Simulation summary

formula & symmetry & case & method & remark & result \\
\hline
pristine ruthenium (0001) substrate & - & O atom (bonded to S, and to Ru of the surface; one of 2 alike) of intact adsorbed MeSO3H, adsorption density 0.99 nm⁻² & r2SCAN on r2SCAN+rVV10 geometries & at best metastable, as a reacted form is lower & Bader charge on O in the ground state -1.31 e; Bader charge on O in the core-hole state, including the charge of the hole -0.79 e; ΔN$_{Bader}$ of the adsorbate (core-hole state minus ground state, overestimates charge transfer) 0.43 \\
monoclinic zirconium dioxide & P2$_1$/c, #14 & Mg–vacancy complex (MgZr–VO), q = 0, 3-fold coordinated O site, host O–Zr bond lengths 2.05–2.16 Å & r²SCAN & - & 2-atom average of the O net atomic charge (Bader) at 2.0 Å from the defect center -1.36 e; q$_{Bader}$(O) for one atom 2.1 Å from the defect center -1.34 e; q$_{Bader}$(O) for one atom 2.6 Å from the defect center -1.38 e; q$_{Bader}$(O) for one atom 2.7 Å from the defect center -1.37 e; q$_{Bader}$(Zr) for one atom 2.9 Å from the defect center 2.61 e; net Bader charge of one oxygen atom located 3.2 Å from the center of the defect, for the lower-valued of 2 kinds of site there -1.38 e \\